{"formula": "aqueous [Sb(C6H5O7)(OH)3]⁻", "case": "octahedral, singlet, ligand bound by 1 alcohol O and 2 carboxyl O, protonated at carboxyl O; ligand, in any protonation state: citrate", "xc": "B3LYP-D4/C-PCM with no outer waters", "bond length from Sb to the ligand's alcohol O [Å]": 2.000, "shortest bond length from Sb to the ligand's carboxyl O [Å]": 2.093, "longest bond length from Sb to the ligand's carboxyl O [Å]": 2.127, "shortest bond length from Sb to hydroxide [Å]": 1.975, "longest bond length from Sb to hydroxide [Å]": 1.982}